Simulation summary

Task: estimate the DFT-LDA result for an iron-for-molybdenum substitution (Fe_Mo) (next to 2 S and 4 Te) in TiMo3S2Te6 (Pm, No. 6) (substitution level 1/6) (remark: doubtful: it includes the strain energy of another functional's geometry).
Answer: substitutional energy 1.73 eV